Simulation summary

Task: estimate the PBEsol result for grain-boundary Al in fcc Au, S11 (113)[1-10] symmetric tilt boundary (solute concentration at the boundary of 1 atom/0.71 nm²) (remark: the same calculation in r2SCAN missed its lab check).
Answer: min E_seg vs. substitutional solute in bulk Au (E_seg < 0: segregation favored) -0.13 eV